Calculated properties

According to r2SCAN+rVV10, Ca<sub>2</sub>BaTe<sub>3</sub> (P-3m1) (for T = 600 K) has a phonon frequency below which 50% of the heat is carried of 48 cm^-1 and a phonon frequency below which 90% of the heat is carried of 89 cm^-1.